Crystal, Symmetry, Method, Remark, Result
Cd3ZnTe4, P3m1, PBEsol, -, directionally averaged hole effective mass (harmonic mean) 0.170 m0; G_VRH 15.16 GPa; Hill Young's modulus EH 40.66 GPa; elastic stiffness constant C11 62.59 GPa; elastic stiffness constant C12 33.60 GPa
BaNb2O6, C2/m, r2SCAN, doubtful, directionally averaged hole effective mass (harmonic mean) 1.409 m0
Ba6Te2S3Se, C2, LDA, -, directionally averaged hole effective mass (harmonic mean) 0.479 m0
Cs2HgS2, I4/mmm, PBEsol, -, directionally averaged hole effective mass (harmonic mean) 1.224 m0; G_VRH 3.93 GPa; Hill Young's modulus EH 10.80 GPa; elastic stiffness constant C11 21.43 GPa; elastic stiffness constant C12 12.84 GPa
Fr2AgAu5S4, P-1, BEEF-vdW, -, directionally averaged hole effective mass (harmonic mean) 0.737 m0
BeCu2Br4, I-42m, GFN1-xTB (tight binding), -, directionally averaged hole effective mass (harmonic mean) 2.763 m0; G_VRH 10.26 GPa; Hill Young's modulus EH 27.15 GPa; elastic stiffness constant C11 31.82 GPa; elastic stiffness constant C12 18.19 GPa
BeHgS2, Pmn21, r2SCAN, -, directionally averaged hole effective mass (harmonic mean) 0.949 m0; E − E(P-4m2) -16.34 meV per atom
ScGe2SbS5, Cm, PBEsol, -, directionally averaged hole effective mass (harmonic mean) 0.184 m0
ordered Al0.5In0.5O, I4mm, r²SCAN+D4, doubtful, directionally averaged hole effective mass (harmonic mean) 0.801 m0
ordered Cs1.5K0.5AuAs0.5P0.5, Pm, r²SCAN+D4, -, directionally averaged hole effective mass (harmonic mean) 1.342 m0
ZnBr3, C2, WC, -, directionally averaged hole effective mass (harmonic mean) 1.919 m0
ordered SrSe0.25Te0.5S0.25, Cmmm, TASK, -, directionally averaged hole effective mass (harmonic mean) 0.497 m0
Ga2AlP2As, Cm, TASK, -, directionally averaged hole effective mass (harmonic mean) 0.281 m0
Ba2SrSb2, P-3m1, LDA, doubtful: the gap is so narrow that the bands may be inverted, directionally averaged hole effective mass (harmonic mean) 0.225 m0
ordered BeCd0.5Hg0.5S2, I-4, PBEsol, -, directionally averaged hole effective mass (harmonic mean) 0.504 m0; G_VRH 34.43 GPa; Hill Young's modulus EH 89.90 GPa; elastic stiffness constant C11 114.3 GPa; elastic stiffness constant C12 64.75 GPa
Al7P2As3Sb2, R3m, r2SCAN, -, directionally averaged hole effective mass (harmonic mean) 0.314 m0
Ag2ZnSiS2TeSe, Cm, HSE06, -, directionally averaged hole effective mass (harmonic mean) 0.574 m0; enthalpy of mixing ΔH_mix from the Fmm2 end members Ag2ZnSiS2Se2 and Ag2ZnSiS2Te2 -1.127 meV per atom
Na3Nb2BiO9, P-3m1, PBEsol, doubtful, directionally averaged hole effective mass (harmonic mean) 1.531 m0
SrCaNCl, P63mc, v2-sregTM, doubtful, directionally averaged hole effective mass (harmonic mean) 4.017 m0
K2Na4BiAs, Pmm2, r2SCAN, doubtful: the gap is so narrow that the bands may be inverted, directionally averaged hole effective mass (harmonic mean) 0.189 m0
Tl3VSeS3, R3m, r2SCAN, -, directionally averaged hole effective mass (harmonic mean) 0.898 m0; maximum zone-centre phonon frequency ω_max of the modelled cell 471.4 1/cm; enthalpy of mixing ΔH_mix from the I-43m end members Tl3VS4 and Tl3VSe4 -1.309 meV per atom
Sc2PbSnO6, R3, r2SCAN, -, directionally averaged hole effective mass (harmonic mean) 2.713 m0
LaCuO3, Ama2, HLE16, doubtful, directionally averaged hole effective mass (harmonic mean) 4.881 m0
Cs4ZnSb2, R-3m, r2SCAN, -, directionally averaged hole effective mass (harmonic mean) 1.344 m0
Fr2CaZnI6, P-3m1, AM05, -, directionally averaged hole effective mass (harmonic mean) 1.079 m0
CdSbO2F, P21/m, r²SCAN+D3(BJ), -, directionally averaged hole effective mass (harmonic mean) 0.871 m0
Na2SiSeO6, R3, r²SCAN+D3(BJ), doubtful, directionally averaged hole effective mass (harmonic mean) 7.234 m0
trirutile zinc tantalate, -, PBEsol, -, directionally averaged hole effective mass (harmonic mean) 1.891 m0; G_VRH 84.76 GPa; Hill Young's modulus EH 222.8 GPa; elastic stiffness constant C11 251.5 GPa; elastic stiffness constant C12 166.2 GPa
Mg6ZnSe3Te4, R3m, r2SCAN, -, directionally averaged hole effective mass (harmonic mean) 0.502 m0
Ba3GeS3O2, Cmm2, mBEEF, doubtful, directionally averaged hole effective mass (harmonic mean) 0.788 m0
Ba2Bi2O2S3, C2/m, r2SCAN, doubtful, directionally averaged hole effective mass (harmonic mean) 0.779 m0
ordered KMg0.5Zn0.5AuSe2, C222, MS1, -, directionally averaged hole effective mass (harmonic mean) 0.431 m0